Calculated properties

| Formula | Case | Method | Remark | Zero-point correction to the barrier [eV] | Rate prefactor (300 °C) [s⁻¹] |
|---|---|---|---|---|---|
| inward diffusion of O at the Al-terminated RuAl(100) surface | the most weakly bound atom of an adsorbed layer of 5.6 O atoms/nm² (4 per cell), with the others left on the surface, from its most stable site on the surface to that up to 2.15 Å deep | rev-vdW-DF2 | not checked against measurements; rough, as the saddle is mainly a motion of other atoms; the saddle leads to a state with another adatom moved | 0.01 | 3.7e+12 |